We ran transition-state theory on rev-vdW-DF2//r2SCAN+rVV10 on the reaction O-[C3H9Si]* + HfCl4 → O-HfCl3* + [C3H9Si]Cl at a full inhibitor layer of (dimethylamino)trimethylsilane (bound by SiMe3(NMe2) + H* → SiC3H9* + C2H7N; 3.0 per nm²), less one molecule per cell, on hydroxylated m-ZrO₂(-111) with 4.5 bridging OH/nm² (1.33 nm² slab cell, gas phase at 10 Pa) (remark: not checked against measurements; with estimated vibrations) and found that its log10 of the forward rate constant from the adsorbed state (s⁻¹) at 250 °C is 1.4. We ran GGA-PBEsol on the band of the rock of NH2 bonded to Si (mixed with the motion of the slab's own bonds; the higher in wavenumber of 2 such; one mode per cell) on amorphous Si2N2O with 1.7 NH2, 3.4 OH and 3.4 NH per nm² (1.2 nm² cell) (remark: not checked against measurements; one small patch, and a learned potential made the glass; rough, from few k-points) and found that its per-cell infrared absorption intensity summed over x and y in the surface plane is 22 km/mol. When the TaSi₂ film grown by thermal ALD from successive TaF₅, SiHCl₃ and H₂ exposures, in that order, on Si-terminated TaSi₂(10-12) (doses: 10 Pa for 2 s then 100 Pa for 10 s then 100 Pa for 10 s, with 5 s purges) is calculated with a mean-field microkinetic model on rev-vdW-DF2 (worse than guessing on published processes) (remark: this model missed its lab check; some by-products' volatility is assumed; saturation is unsure, as dense layers rebuild the surface; etching; that may be false, as this functional puts deposition too far uphill; etching may be this functional's error), the net Si deposition per ALD cycle at 400 °C is -1.0 atoms/nm² and the net Ta deposition per ALD cycle at 400 °C is -0.50 atoms/nm². When Al(CH₃)F* → Al(CH₃)* + F* on the Al-terminated RuAl(100) surface is calculated with harmonic transition-state theory on optB88-vdW//rev-vdW-DF2 (remark: the same calculation in rev-vdW-DF2 missed its lab check on barriers), the log10 k_fwd (s⁻¹) at 200 °C is 3.9, the log10 k_fwd (s⁻¹) at 300 °C is 5.4, the log10 k_fwd (s⁻¹) at 400 °C is 6.4 and the log10(k_rev/s⁻¹) at 300 °C, per site at unit coverages is 11.0. We ran transition-state theory on rev-vdW-DF2//r2SCAN+rVV10 on the reaction BuSH → C4H9S* + H* (by C-H scission; BuSH = butanethiol) on clean (010) surface of orthorhombic NiSi (Pnma, b < a and b < c) (1.13 nm² slab cell, gas phase at 10 Pa) (remark: this method missed its lab check on sticking probabilities; assumes that the H is carried off; the slab has a lower form; with estimated vibrations) and found that its base-10 logarithm of the per-site net rate in s⁻¹ at 150 °C, assuming no competing reactions is 0.7, its base-10 logarithm of the per-site net rate in s⁻¹ at 250 °C, assuming no competing reactions is 0.5, its base-10 logarithm of the per-site net rate in s⁻¹ at 350 °C, assuming no competing reactions is 0.3 and its base-10 logarithm of the per-site net rate in s⁻¹ at 450 °C, assuming no competing reactions is 0.2. We ran DD-PBE0 on HSE06 geometries on a vacancy–vacancy defect pair (Va_Si–Va_Ge) in zinc-blende SiGe (an ordered alloy, charge -1, spin 1/2, about C1 symmetry, nucleus: Ge with 3 Si at 2.39 to 2.41 Å, with the most spin) (remark: the ground state is unsure; sensitive to the k-mesh; rough, as it's sensitive to the k-mesh; the isotropic part lacks core polarization) and found that its isotropic ⁷³Ge hyperfine constant is -81.0 MHz and its b(⁷³Ge) (hyperfine tensor with A∥ = a + 2b) is -10.0 MHz. When a SrTiO₃/CaZrO₃ superlattice (perovskite structure, (001) orientation) (1/1 cation-layer stacking, stress-free Pc structure) is calculated with GGA-PBEsol (remark: not checked against measurements), the frequency of the lowest optical mode at Γ in the 40-atom cell without LO-TO splitting is 49 cm^-1 and the maximum optical phonon frequency at Γ (40-atom cell, LO–TO splitting neglected) is 795 cm^-1. We ran r2SCAN+rVV10//rev-vdW-DF2 on the CH₂C(O)CHC(CH₂)O + O → CH₂C(O)CHC(CH)O + OH reaction with all species adsorbed on Ru(10-11) (remark: the same calculation in rev-vdW-DF2 missed its lab check) and found that its ETS − EIS, with the reactants adsorbed separately as the initial state is 1.86 eV. When an O atom (bonded to C, and to Si of the surface; accepting an H bond from O) of intact adsorbed hexafluoroacetylacetone (enol) on bare CoSi₂(111) slab whose topmost trilayer is Si–Co–Si (surface coverage 0.91 nm⁻²) is calculated with PBEsol ΔSCF on r2SCAN+rVV10 geometries (remark: its lab check passed, but had no case like this), the O 1s core-level binding energy relative to EF (calibrated against one experimental peak) is 531.59 eV. We ran HSE06-D3(BJ)//r2SCAN+rVV10 on the reaction Cl* + H* → HCl(g) (recombinative desorption; both atoms leave one Ge atom) with both atoms from the first of two neighbouring top atoms that aren't dimerised (GeH-Cl and GeH-H) on otherwise H-covered Ge(001)-2×1, strained by −3.0% in its plane (2.41 nm² cell) (remark: r2SCAN+rVV10 missed its lab check on barriers) and found that its activation energy Ea is 1.95 eV and its energy barrier of the reverse surface reaction, from adsorbed products is 0.78 eV. We ran rev-vdW-DF2 on r2SCAN+rVV10 geometries on the reaction Si-H + H2O → Si-OH + H2 of one molecule with one Si-H bond in a-SiC:H (42 at.% H, Si₄₀C₄₄H₆₀) (for a single 1.49 Å bond chosen for its low-energy transition state, bond lengths at the attacked atom Si–H 1.49 Å and Si–C 1.85, 1.93 and 1.97 Å, departing H bound to 1 Si) (remark: barely checked against measurements; the glass is a bond-switching model; probably about 0.2 eV too low, to judge by coupled cluster on molecules) and found that its barrier height ΔE‡ relative to the infinitely separated molecule and glass is 1.19 eV and its activation energy Ea from the lowest-energy pre-reaction state at the bond is 1.35 eV. We ran RPBE + dilute-defect thermodynamics on a vacant gold site in cubic AuAl₂ in Fm-3m, No. 225 (remark: not checked against measurements) and found that its effective E_f of the defect in stoichiometric material at low T is 1.87 eV. When arsenic on the oxygen site in β-Ga₂O₃ in C2/m, No. 12 (at the 4i position with 3 Ga nearest neighbours at 1.87 Å on average) is calculated with HSE (remark: the host's gap may be too narrow; not checked against measurements), the (+/-) charge transition level above the VBM is 3.68 eV and the (+/-) charge transition level below the CBM is 0.55 eV. We ran PBE0-D3(BJ)//ωB97X-D3(BJ) on gaseous Rh(Me-amd)(CO)2 (name: dicarbonyl(N,N'-dimethylacetamidinato)rhodium) (remark: not checked against measurements) and found that its vertical ionization energy is 7.52 eV, its adiabatic IE is 7.11 eV, its adiabatic electron affinity (EA_a) is 0.39 eV and its vertical electron detachment energy of the anion is 1.38 eV. We ran GGA-PBEsol on Ce-doped antipolar orthorhombic Pbca Hf₀.₅Zr₀.₅O₂ with 18.8% of the cation sites occupied by Ce (zero stress, one Hf₁₃Zr₁₃Ce₆O₆₄ special quasirandom structure (SQS)) and found that its short lattice constant of the pseudocubic cell is 5.104 Å, its intermediate edge length of the pseudocubic cell is 5.139 Å and its length of the longest pseudocubic cell edge is 5.278 Å. We ran r2SCAN with spin–orbit coupling on MoSi2-type Ti₂Pd in I4/mmm, No. 139 (r²SCAN geometry) and found that its average Fermi velocity is 4.80 ×10⁵ m/s.